First-principles data

low-density amorphous InGaZnO4 (4.75 g/cm³), In atom (with a share of the trapped electrons; neighbours O at 2.09, 2.13, 2.22 and 2.23 Å; nearest metal In at 2.72 Å; 3.64 Å from the defect) at interstitial H (charge -1; as a hydroxyl; nearest metals Ga at 2.4 Å, Zn at 2.6 Å, In at 2.8 Å, Zn at 3.3 Å and Zn at 3.4 Å) by HSE06 ΔSCF on r²SCAN geometries (remark: not checked against measurements; a learned potential made the glass; metals trap two of the electrons, and in HSE06 such forms are almost never as stable as charge +1; includes a lasting rearrangement of the glass; without the cell's charged background, about 0.2 eV higher per unit of positive charge) => In 3d XPS binding energy shift vs. the mean over In atoms in the defect-free film -0.79 eV